DFT results

Calculations on an O atom (bonded to 1 In and 2 Ga at 1.84 to 2.17 Å) in amorphous InGaZnO4 (defect-free, melt-quenched sample 8) with HSE06 on r2SCAN geometries (remark: such values missed their lab check; a learned potential made the glass) yield a ¹⁷O quadrupolar coupling constant C_Q of 5.19 MHz.